Calculated properties

crystal & case & method & remark & ¹⁷O quadrupole coupling constant (C_Q) [MHz] & asymmetry parameter of the nuclear quadrupole interaction \\
\hline
amorphous InGaZnO4 of low density (4.75 g/cm³) & O atom (bonded to 2 In and 1 Ga at 1.85 to 2.12 Å), defect-free, quenched sample 8 & r2SCAN & such values missed their lab check; a learned potential made the glass & 5.11 & 0.56 \\